Task: estimate the r2SCAN+rVV10 result for zinc chloride (ZnCl₂) (No. 166).
Answer: C33 28.19 GPa, C44 6.55 GPa and Hill-averaged Poisson ratio 0.286

Q: What does DFT (PBEsol) give for MoSn₂ (No. 180)?
A: The C33 is 276.4 GPa, the C44 is 74.13 GPa, the Hill-averaged Poisson ratio is 0.257, the isotropic aggregate V_P is 5.045 km s⁻¹, the polycrystalline transverse sound velocity is 2.887 km s⁻¹ and the Debye temperature derived from elastic moduli is 357.1 K.